Compound & Case & Method & Remark & Result \\
\hline
zircon-type HfSiO$_{4}$ & vacant Hf site, charge 0, atom: O with 1 O at 1.49 Å and 1 Si at 1.70 Å, 1.9 Å from the defect & r2SCAN ΔSCF & such values missed their lab check; less sure, as charge may have moved towards the hole & O 1s XPS chemical shift relative to the defect-free host 1.81 eV; final-state contribution to the O 1s core-level shift relative to the perfect crystal -0.20 eV \\
a-InGaZnO (In:Ga:Zn = 4:2:3) & O atom (neighbours Zn at 1.90 Å (which has 4 O), In at 2.13 Å (5 O), In at 2.15 Å (6 O); 2.57 Å from the defect) at interstitial H (charge -1; as H on metal; nearest metals Zn at 1.6 Å, In at 2.1 Å, In at 2.9 Å, In at 3.0 Å and In at 3.1 Å) & HSE06 ΔSCF on r2SCAN geometries & not checked against measurements; a learned potential made the glass; usually not the lowest form at this charge; without the cell's charged background, about 0.2 eV higher per unit of positive charge & oxygen 1s core-level binding energy minus its mean value in the film without defects -0.97 eV \\